Q: What does PBEsol on HSE06 geometries give for Ta_i in monoclinic hafnium oxide (charge 0, spin 1/2, about C1 symmetry, nucleus: Ta with 6 O at 2.07 to 2.35 Å and 3 Hf at 2.60 to 2.83 Å, part of the defect and with the most spin) (remark: transition-metal guests' couplings missed their lab check; the orbital term is left out, and may be large; the isotropic part lacks core polarization)?
A: The axial ¹⁸¹Ta hyperfine coupling b (A∥ = a + 2b) is 100 MHz.